crystal, space group, case, theory, shear modulus [GPa], Young's modulus [GPa]
TiPtAl, #194, non-spin-polarized, r2SCAN, 53, 145
RbRhOF4, #12, -, r2SCAN+rVV10, 30.5, 75.2
LaMo2Al4, #139, -, r2SCAN, 75.8, 190
CsAlSiO4, #173, -, r2SCAN+rVV10, 47, 115
KTlBr2, #166, -, r2SCAN+rVV10, 8, 21
LiAgB2O4, #2, -, r2SCAN+rVV10, 26, 70
Cs2PbTeO6, #225, -, r2SCAN+rVV10, 53, 132
LuSi, #62, -, r2SCAN, 77, 185